First-principles data

Calculations on Ni3Cr2O8 (space group C2221, no. 20) (evaluated at temperature T = 600 K) with r²SCAN+U yield a phonon thermal conductivity in the a direction inside one 100 nm grain of 3.8 W/(m K), an intragrain lattice thermal conductivity along b for a grain size of 100 nm of 3.0 W/(m K) and a phonon thermal conductivity in the c direction inside one 100 nm grain of 4.1 W/(m K). Calculations on BaZnOSe (space group P3m1, no. 156) (evaluated at temperature T = 300 K) with DFT-r2SCAN yield a phonon thermal conductivity in the a direction inside one 100 nm grain of 2.9 W/(m K), an intragrain lattice thermal conductivity along b for a grain size of 100 nm of 2.9 W/(m K) and a phonon thermal conductivity in the c direction inside one 100 nm grain of 1.7 W/(m K).